DFT results

formula & space group & system & method & remark & result \\
\hline
FeMnB & No. 69 & - & PW91 & - & density of states within about 0.2 eV of the Fermi energy 1.027 states/eV per atom; spin polarization near the Fermi level 16.52 %; largest local spin magnetic moment μ$_{spin}$ 1.756 Bohr magnetons \\
Ta$_2$MoZn & No. 225 & - & PET-OMAD-S (machine-learned potential) & - & volume per atom 16.1 Å³/atom \\
CuCo$_4$Ni$_3$ & No. 115 & - & GGA-PBEsol & - & net magnetization 1.05 μB/atom \\
Li$_2$CuTeS$_3$I & No. 8 & (010) in-plane biaxial strain of +2% & PBE+D3 & - & directional harmonic mean hole mass ⟨1/m$_h$*⟩⁻¹ 0.752 m_e \\
FeB-type MnB & - & at 1.5 GPa & GGA-PBEsol & - & density of states within about 0.2 eV of the Fermi energy 0.577 states/eV per atom; spin polarization near the Fermi level 33.05 %; largest local spin magnetic moment μ$_{spin}$ 1.727 Bohr magnetons \\
GaSbTe$_3$ & - & sheet & r²SCAN & - & density of states within about 0.2 eV of the Fermi energy 0.316 states/eV per atom \\
PbSrHf$_2$O$_6$ & No. 187 & - & r²SCAN & - & volumetric mass density 8.082 g/cm3; average distance from each atom to its closest neighbor 2.227 angstrom; a 5.687 angstrom; cell length c 5.485 angstrom; average distance from the Hf site to its 6 nearest neighbors 2.074 angstrom \\
ordered W$_{0.5}$Mo$_{0.5}$O$_3$ & - & sheet & HSE & - & computed smallest valence-to-conduction band gap at the same k-point 3.498 eV \\
LaBiFe$_2$O$_6$ & No. 123 & - & PET-OMat-S (machine-learned potential) & - & volume per atom 12.3 Å³/atom \\
Sr$_2$ZrRuO$_6$ & No. 87 & (001) in-plane biaxial strain of -4.5% & DFT-LDA & doubtful: the average over energy may be far from the value at the Fermi level itself, and can even change the other way & density of states within about 0.2 eV of the Fermi energy 0.397 states/eV per atom \\
ZrSn2N4 & Pm & - & r2SCAN+D3(BJ)-ATM & - & electron effective mass m* 0.24 m_e \\
AgPd$_2$AuGe$_2$ & No. 156 & - & MACE-MPA-0 (machine-learned potential) & without LO-TO splitting & ω$_{max}$(Γ) 165 1/cm \\
CaZrC$_4$ & No. 2 & P-1 ordering, 50% unlike pairs & GGA-PBEsol & - & E$_{form}$ -0.02 eV per atom \\
In$_2$AlAs$_3$ & No. 156 & - & PET-OMAD-S (machine-learned potential) & - & Voigt–Reuss–Hill shear modulus 27.28 GPa; VRH-averaged elastic modulus E 70.57 GPa; stiffness matrix element C11 99.19 GPa; stiffness matrix element C12 38.80 GPa; stiffness matrix element C13 32.12 GPa; stiffness matrix element C33 108.1 GPa \\
CdZnSSe & No. 156 & constrained to the HgZnSSe lattice & GGA-PBEsol & - & average distance from each atom to its closest neighbor 2.450 angstrom; average distance from the Cd site to its 4 nearest neighbors 2.570 angstrom \\
ordered In$_{0.5}$Al$_{1.5}$O$_3$ & No. 155 & R3 ordering, 38% unlike pairs & GGA-PBE & doubtful: it includes the strain energy of another functional's geometry & E$_{form}$ -2.59 eV per atom \\